DFT results

Crystal  Symmetry  Theory  Remark  Formation enthalpy [eV per atom]
barium strontium tin sulfide (Ba3Sr2SnS6)  C2  SOGGA  -  -1.81
intermetallic Ca5Ga  P4/mmm  r2SCAN+D4  doubtful: it includes the strain energy of another functional's geometry  -0.14
intermetallic La4YAu5  P4/mmm  PBEsol  -  -0.76
magnesium mercury zinc selenide (Mg2HgZn2Se5)  I-4m2  PBEsol  -  -0.78
intermetallic Zr2Co2Al  Immm  LDA  doubtful: it includes the strain energy of another functional's geometry  -0.53
ZnCdSn6Te8  I4/mmm  PET-MAD-S 1.6 (machine-learned potential)  -  -0.28
Fe8Co4SiGe3  P-43m  HSE06  doubtful: it includes the strain energy of another functional's geometry  -0.10
Ca2NF  Fd-3m  LDA  doubtful: it includes the strain energy of another functional's geometry  -2.35
yttrium manganese palladium silicide (YMnPdSi2)  I-4m2  PBEsol  -  -0.80
Hf2ZrNbN3  R3m  HSE06  doubtful: it includes the strain energy of another functional's geometry  -1.34
indium titanium tin oxide (In3Ti2SnO6)  C2/m  HSE06  doubtful: the cell isn't fully relaxed  -1.47
silver mercury indium sulfide (AgHg2InS4)  Cm  LDA  doubtful: it includes the strain energy of another functional's geometry  -0.33